Compound; Symmetry; System; Functional; Result
cubic Y2O3; Ia-3; F on O's site next to Si on Y's site, charge -2, on the Y site with 6 O at 2.25 to 2.33 Å; r2SCAN; "average net Bader charge of 3 yttrium atoms at a distance of 2.7 Å from the defect centre 2.19 e; net Bader charge of one oxygen atom located 2.7 Å from the centre of the defect -1.58 e; net Bader charge of one oxygen atom located 2.9 Å from the centre of the defect -1.59 e; average net Bader charge of 2 oxygen atoms at a distance of 3.0 Å from the defect centre -1.44 e; net Bader charge of one oxygen atom located 3.3 Å from the centre of the defect -1.47 e; net Bader charge of one oxygen atom located 3.4 Å from the centre of the defect -1.47 e"
A-type La₂O₃; -; H-Y pair (Hᵢ–Y_La), charge -1, atom: Y with 7 O at 2.20 to 2.85 Å, part of the defect; r2SCAN; ground-state Bader charge of Y 2.18 e